According to DFT-r2SCAN, an N vacancy with added O near the interface of Si3N4 on the polar faces of GaN (Si3N4/GaN interface #2 (N-polar, (000-1)), 1.4 Å on the amorphous Si3N4 side) (remark: one site in one model; a metastable level in HSE06; the same calculation in HSE06 missed its lab check) has an Et − Ev (0/-1), GaN of 0.87 eV.
According to TASK, an H interstitial defect near the Al2SiO5–GaN(0001) interface (interface 2: Al2SiO5 on the (000-1) N-terminated face of GaN, site 5.1 Å into the GaN, bonded to 1 N at q = +1, to 3 Ga at q = -1) (remark: one site in one model; the same calculation in HSE06 missed its lab check) has an Et − Ev (+1/-1), GaN of 2.72 eV.